Within HSE06 on r2SCAN geometries, an O atom (neighbours Ga at 1.85 Å (which has 4 O), Ga at 1.85 Å (4 O), In at 2.21 Å (5 O); 3.04 Å from the defect) at an O vacancy (charge +1; the missing O was bonded to 1 In and 3 Zn; nearest metals Zn at 1.9 Å, Zn at 2.1 Å, In at 2.1 Å, Zn at 2.5 Å and Ga at 3.3 Å) in amorphous InGaZnO4 (remark: a learned potential made the glass; it may ionize in a larger cell; this form is never the stable one in HSE06) is found to have a s-channel spin population in the atom's projector augmented-wave sphere of 0.005 electrons and a spin-up minus spin-down p occupancy of the atom's PAW sphere of 0.034 electrons.